DFT results

Fe6Al2N in P4/mmm, no. 123 by DFT (PBEsol) → theoretical density 6.964 g/cc, mean nearest-neighbour distance 2.146 Å, a-axis lattice constant 3.714 Å, cell parameter along the c axis 6.966 Å, average of the 12 shortest interatomic distances from the Al site 2.574 Å
Cd2Cu5S7 in R3m, no. 160 by r2SCAN meta-GGA → theoretical density 4.713 g/cc, mean nearest-neighbour distance 2.289 Å, a-axis lattice constant 3.740 Å, cell parameter along the c axis 66.91 Å, average of the 4 shortest interatomic distances from the Cu site 2.269 Å
Mg2CdHg2Te5 in C222_1, no. 20 by HSE06 hybrid DFT → theoretical density 5.745 g/cc, mean nearest-neighbour distance 2.815 Å, a-axis lattice constant 6.538 Å, b-axis lattice constant 32.45 Å, cell parameter along the c axis 6.540 Å
YCuAlGa in Cmc2_1, no. 36 by r2SCAN meta-GGA → theoretical density 5.832 g/cc, mean nearest-neighbour distance 2.658 Å, a-axis lattice constant 4.273 Å, b-axis lattice constant 10.04 Å, cell parameter along the c axis 6.618 Å, average of the 9 shortest interatomic distances from the Cu site 2.725 Å
KRuO3 in Pm-3m, no. 221 by r2SCAN meta-GGA → theoretical density 5.396 g/cc, mean nearest-neighbour distance 2.095 Å, a-axis lattice constant 3.869 Å, average of the 6 shortest interatomic distances from the Ru site 1.934 Å
Ga2AlAs3 in Cmc21, Cmc21 order with 44% unlike pairs by HSE06 hybrid DFT → theoretical density 4.738 g/cc, mean nearest-neighbour distance 2.453 Å, a-axis lattice constant 4.005 Å, b-axis lattice constant 20.79 Å, cell parameter along the c axis 6.587 Å
WMo2CrC4 in Imm2, no. 44, Imm2-ordered, unlike-pair fraction 44% by r2SCAN meta-GGA → theoretical density 9.950 g/cc, mean nearest-neighbour distance 2.136 Å, a-axis lattice constant 5.557 Å, b-axis lattice constant 5.757 Å, cell parameter along the c axis 9.928 Å
ZnCu3O4 in Pm-3n by r2SCAN meta-GGA → theoretical density 6.622 g/cc, mean nearest-neighbour distance 1.975 Å, a-axis lattice constant 5.434 Å, average of the 8 shortest interatomic distances from the Zn site 2.353 Å
InAl2BSb4 in P-4m2, no. 115 by r2SCAN meta-GGA → theoretical density 4.968 g/cc, mean nearest-neighbour distance 2.585 Å, a-axis lattice constant 4.243 Å, cell parameter along the c axis 12.38 Å, average of the 4 shortest interatomic distances from the Al site 2.648 Å
SnO2 (tin dioxide) in P2_1/c, no. 14 by DFT (PBEsol) → theoretical density 5.996 g/cc, mean nearest-neighbour distance 1.987 Å, a-axis lattice constant 7.932 Å, b-axis lattice constant 8.052 Å, cell parameter along the c axis 10.48 Å, β (conventional cell) 93.65 °; vs measured: SnO2 (cassiterite, tetragonal, P42/mnm): density 6.992 g/cm³ (X-ray)
AgAuGa2Te8 in P-1, no. 2 by DFT (PBEsol) → theoretical density 7.817 g/cc, mean nearest-neighbour distance 2.784 Å, a-axis lattice constant 6.647 Å, b-axis lattice constant 6.689 Å, cell parameter along the c axis 8.286 Å, average of the 6 shortest interatomic distances from the Ga site 2.831 Å
C10H2F2O2S2 in C2/c by r2SCAN+D3(BJ) → theoretical density 1.832 g/cc, mean nearest-neighbour distance 1.304 Å, a-axis lattice constant 22.16 Å, b-axis lattice constant 4.999 Å, cell parameter along the c axis 17.29 Å, β (conventional cell) 104.1 °